free pair of neutral lanthanum and lead atoms, lowest electronic state found, classical scattering by the repulsive part of the potential, Pb striking La at rest, by laboratory energy by scalar-relativistic r²SCAN (remark: not checked against measurements) -> nuclear contribution to the stopping cross section at 249 eV 773 eV Å², nuclear contribution to the stopping cross section at 747 eV 1480 eV Å², nuclear contribution to the stopping cross section at 2492 eV 2830 eV Å², nuclear contribution to the stopping cross section at 7475 eV 4750 eV Å²